Calculated properties

TaBa₂O₄ (space group I4/mmm, no. 139) by r²SCAN -> elastic constant (C11) 246 GPa, elastic constant (C12) 64.9 GPa, elastic constant (C13) 73.8 GPa, elastic constant (C33) 205 GPa, elastic constant (C44) 39.2 GPa, elastic constant (C66) 60.1 GPa
MgCrO4 (space group C2/m) by r²SCAN -> elastic constant (C44) 21.8 GPa, elastic constant (C55) 35.8 GPa, elastic constant (C66) 69.8 GPa, elastic constant (C15) -4.6 GPa, elastic constant (C25) -0.4 GPa, elastic constant (C35) -15.3 GPa
La4CoSi (space group P-1) by r²SCAN -> elastic constant (C24) 5.4 GPa, elastic constant (C25) -0.4 GPa, elastic constant (C26) 1.5 GPa, elastic constant (C34) 2.9 GPa, elastic constant (C35) -1.0 GPa, elastic constant (C36) 3.4 GPa
ZnHgS₂ (space group P4̄m2, no. 115) by r²SCAN -> elastic constant (C11) 104 GPa, elastic constant (C12) 37.4 GPa, elastic constant (C13) 59.5 GPa, elastic constant (C33) 89.6 GPa, elastic constant (C44) 30.2 GPa, elastic constant (C66) 13.3 GPa
La₂SiO₇C (space group P1̄, no. 2) by r²SCAN -> elastic constant (C11) 182 GPa, elastic constant (C12) 79.3 GPa, elastic constant (C13) 64.0 GPa, elastic constant (C22) 196 GPa, elastic constant (C23) 82.3 GPa, elastic constant (C33) 192 GPa
SnZn₂Rh₄Zr (space group P4/mmm, no. 123) by r²SCAN -> elastic constant (C11) 280 GPa, elastic constant (C12) 121 GPa, elastic constant (C13) 174 GPa, elastic constant (C33) 222 GPa, elastic constant (C44) 91.2 GPa, elastic constant (C66) 86.9 GPa
antiperovskite InLu₃N (space group Pm3̄m, no. 221) by r²SCAN -> elastic constant (C11) 213 GPa, elastic constant (C12) 48.9 GPa, elastic constant (C44) 77.9 GPa
ScCaSb₂ (space group R3̄m, no. 166) by r2SCAN+rVV10 -> elastic constant (C11) 74.1 GPa, elastic constant (C12) 32.3 GPa, elastic constant (C13) 48.8 GPa, elastic constant (C33) 66.9 GPa, elastic constant (C44) 37.2 GPa, elastic constant (C14) 21.4 GPa
La₄B₃C₄ (space group P2/m, no. 10) by r²SCAN -> elastic constant (C44) 13.4 GPa, elastic constant (C55) 39.1 GPa, elastic constant (C66) 62.9 GPa, elastic constant (C15) -0.3 GPa, elastic constant (C25) -1.5 GPa, elastic constant (C35) 31.1 GPa
AgH₃C₅O₃S (space group P1̄, no. 2) by r²SCAN -> elastic constant (C11) 24.0 GPa, elastic constant (C12) 12.3 GPa, elastic constant (C13) 19.8 GPa, elastic constant (C22) 40.2 GPa, elastic constant (C23) 21.6 GPa, elastic constant (C33) 58.0 GPa
Al₂Zn₁₀Y (space group Fmmm, no. 69) by r²SCAN -> elastic constant (C44) 79.0 GPa, elastic constant (C55) 55.9 GPa, elastic constant (C66) 64.9 GPa
Mn₅MgO₇F (space group R3m, no. 160) by r2SCAN+U -> elastic constant (C11) 225 GPa, elastic constant (C12) 118 GPa, elastic constant (C13) 96.0 GPa, elastic constant (C33) 231 GPa, elastic constant (C44) 45.8 GPa, elastic constant (C14) 16.7 GPa
MoSr₂O₅ (space group P1, no. 1) by r²SCAN -> elastic constant (C45) -1.3 GPa, elastic constant (C46) 0.4 GPa, elastic constant (C56) -0.1 GPa
Ga₂Te₃ (space group P2₁/c, no. 14) by r2SCAN+rVV10 -> elastic constant (C44) 6.1 GPa, elastic constant (C55) 5.7 GPa, elastic constant (C66) 19.2 GPa, elastic constant (C15) 0.3 GPa, elastic constant (C25) 3.4 GPa, elastic constant (C35) -0.5 GPa
ZnNi₂Y₂ (space group Immm, no. 71) by r²SCAN -> elastic constant (C11) 149 GPa, elastic constant (C12) 73.2 GPa, elastic constant (C13) 74.0 GPa, elastic constant (C22) 136 GPa, elastic constant (C23) 60.4 GPa, elastic constant (C33) 143 GPa
Pt₂Ca₃Sr (space group Pmc2₁, no. 26) by r²SCAN -> elastic constant (C44) 15.1 GPa, elastic constant (C55) 27.3 GPa, elastic constant (C66) 21.1 GPa